Calculated properties

Task: estimate the r²SCAN result for C on Ga's site with added H near the interface of Al2O3 on cation-terminated In0.5Ga0.5As(001) (2.9 Å into the In0.5Ga0.5As from interface 1, the upper cation-terminated (001) face of In0.5Ga0.5As against Al2O3) (remark: one site in one model; one charge is only metastable; the defect moves or rebonds away from this site; the same calculation in HSE06 missed its lab check).
Answer: transition level above valence band of In0.5Ga0.5As (+2/+1) 0.43 eV

Q: What does HSE06 give for an As-vacancy defect near the interface of pseudomorphically strained In₀.₅Al₀.₅As on In₀.₅Ga₀.₅As(001) (0.7 Å into the In0.5Ga0.5As from interface 1, at a site bonded to 1 Al + 1 Ga + 2 In) (remark: one site in one model; one charge is only metastable; this method missed its lab check)?
A: The transition level above valence band of In0.5Ga0.5As (+3/+2) is -0.01 eV, the transition level below conduction band of In0.5Ga0.5As (+3/+2) is 0.53 eV, the transition level above valence band of In0.5Al0.5As (+3/+2) is 0.21 eV, the transition level below conduction band of In0.5Al0.5As (+3/+2) is 1.12 eV, the transition level above valence band of In0.5Ga0.5As (+3/+1) is -0.30 eV and the transition level below conduction band of In0.5Ga0.5As (+3/+1) is 0.81 eV.